At the DFT-r2SCAN level, BeCd3S2Te2 in Fmm2 shows a volume of 27 Å³/atom.
According to GW (G0W0 from HSE06), Ag2GeS2Se in Cmc21 has a theoretical bandgap of 1.7 eV.
According to DFT-r2SCAN, SnGe7Pb4 in P3m1 has a lowest optical-branch frequency at the BZ center (negative for an imaginary mode) of 18.07 cm-1.
According to DFT-PBEsol, HgTl2PbCl4 in C2/m has a theoretical direct band gap of 2.230 eV.